Within DFT-r2SCAN, F2Ge (No. 19) is found to have an E_f of -2.18 eV per atom. In the lab, it shows a formation enthalpy of -157.35 kcal/mol (298 K). Tb2GeTe (R-3m) was studied in DFT-r2SCAN, where its E_f equals -1.43 eV per atom. Sb2SnTe (No. 166) (non-spin-polarized) was studied in r2SCAN+rVV10, where its E_f equals -0.05 eV per atom. rutile O2Ti (No. 136) was studied in vdW-DF3-opt2, where its E_f equals -3.25 eV per atom. Experimentally, it has a formation enthalpy of -944 kJ/mol (rutile, 298.15 K). Sn2Br3Cl3 (R3) was studied in r2SCAN+rVV10, where its E_f equals -0.95 eV per atom. NaTaMoO6 (sodium tantalum molybdenum oxide) (No. 8) was studied in r2SCAN+rVV10, where its E_f equals -2.50 eV per atom. C40 Si2Ta (No. 180) was studied in DFT-r2SCAN, where its E_f equals -0.46 eV per atom. Experimentally, Si2Ta (P6222) has a formation enthalpy of -28.5 kcal/mol (hexagonal, 298 K). Within DFT-r2SCAN, MgPd6PbB (magnesium palladium lead boride) (No. 216) is found to have an E_f of -0.45 eV per atom. Within DFT-r2SCAN, BF7Pb2 (No. 157) is found to have an E_f of -2.72 eV per atom. Cs2ZnO2 (cesium zinc oxide) (No. 139) was studied in DFT-r2SCAN, where its E_f equals -1.40 eV per atom. Within DFT-r2SCAN, Ba2CaTi3O9 (barium calcium titanium oxide) (No. 35) is found to have an E_f of -3.39 eV per atom. Sc2Zr3Si3 (scandium zirconium silicide) (No. 193) was studied in DFT-r2SCAN, where its E_f equals -0.84 eV per atom.